| Formula | System | Theory | Remark | Stable charge state q at EF = EV (amorphous In3GaZn2O8) [e] | Stable charge state at the CBM of amorphous In3GaZn2O8 [e] |
|---|---|---|---|---|---|
| complex of one oxygen vacancy and 2 hydrogen atoms near the a-HfO2/a-In3GaZn2O8 interface | distance from interface 2 into the amorphous HfO2: 0.0 Å | TASK | one site in one model; shallow levels aren't counted; the passivant doesn't stay bonded at the defect; a nearby site is lower; a lower state of another sort isn't counted; includes a wider rearrangement of the stack | 4 | 2 |
| V_O–H complex near the a-Al2O3/a-In3GaZn2O8 interface | distance from interface 1 into the amorphous Al2O3: 1.3 Å | TASK | one site in one model; shallow levels aren't counted; the passivant doesn't stay bonded at the defect; includes a wider rearrangement of the stack; its depth differs with its charge | 3 | 1 |